At the r²SCAN level, Sc2PdAl3 (space group P63/mmc) shows a ρλ product along the least favorable axis of 26.3 ×10⁻¹⁶ Ω m² and a spin polarisation of the current of 52 %.
According to r²SCAN shifted to the HSE06 gap, α-KNO3 (space group Pnma) has an E_onset (direct absorption, α = 1/μm) of 6.83 eV, a calculated absorption threshold measured from the band-gap energy of 1.83 eV, an E_onset (direct absorption, α = 10/μm) of 6.89 eV, an α at 589 nm (direct transitions only) of 0.00 per μm and a theoretical maximum power conversion efficiency of a 0.5 μm thick solar cell from direct absorption of 0.0 %.